Simulation summary

Cu self-diffusion along the Σ3 (111)[1-10] symmetric tilt grain boundary in fcc Cu
functional: r2SCAN meta-GGA
remark: this method missed its lab check
copper vacancy migration barrier in the [1-10] direction: 0.77 eV
copper vacancy migration barrier in the [11-2] direction: 0.77 eV
E_m of the Cu self-interstitial along [1-10]: 0.11 eV
E_m of the Cu self-interstitial along [11-2]: 0.11 eV